First-principles data

At the r2SCAN meta-GGA level, Sr₈NiMn₂N₈ [C2/m] shows a site-resolved magnetic moment (Ni) of -0.91 μ_B and a site-resolved magnetic moment (Mn) of 1.38 μ_B.
At the r2SCAN meta-GGA level, Ce₄NpO₁₀ [I4/mmm] shows a site-resolved magnetic moment (Np) of 2.60 μ_B.
According to r2SCAN+rVV10, AuNpI₆ [C2/m] has a site-resolved magnetic moment (Au) of -0.26 μ_B and a site-resolved magnetic moment (Np) of 3.14 μ_B.
According to r2SCAN+rVV10, Ba₄AgAsI₂ [P2/m] has a site-resolved magnetic moment (Ag) of 0.06 μ_B.
At the r2SCAN meta-GGA level, TiSnSe₂ [P6̄m2] shows a site-resolved magnetic moment (Ti) of 0.54 μ_B and a site-resolved magnetic moment (Se) of -0.03 μ_B.
According to r2SCAN meta-GGA, Li₃PuTi₂Se₆ [C2/m] has a site-resolved magnetic moment (Pu) of 4.80 μ_B and a site-resolved magnetic moment (Ti) of 0.87 μ_B.
At the r2SCAN+U+rVV10 level, CsFe₂PdBr₈ [P1] shows a site-resolved magnetic moment (Pd) of -0.98 μ_B.
According to r2SCAN meta-GGA, CuAuO₂ [I4₁22] has a site-resolved magnetic moment (Cu) of 0.36 μ_B and a site-resolved magnetic moment (Au) of -0.21 μ_B.
At the r2SCAN+U level, Sr₄CaYCu₄Co₂O₁₄ [C2/m] shows a site-resolved magnetic moment (Co) of 2.74 μ_B.
According to r2SCAN+U, BaGa₂UBr₈ [P2/m] has a site-resolved magnetic moment (U) of 1.97 μ_B.
At the r2SCAN+rVV10 level, BaAuAmSe₃ [Cmcm] shows a site-resolved magnetic moment (Au) of -0.06 μ_B and a site-resolved magnetic moment (Am) of 6.04 μ_B.
According to r2SCAN+rVV10, Fr₄VS₄ [P4₂/nmc] has a site-resolved magnetic moment (V) of 0.88 μ_B.